Calculated properties

compound, symmetry, system, method, adsorption energy of F in the RPA [eV]
Ti12Pt2Au4C9, C2/m, "(001) surface, sites: 1", "RPA, on RPBE's structures", 0.46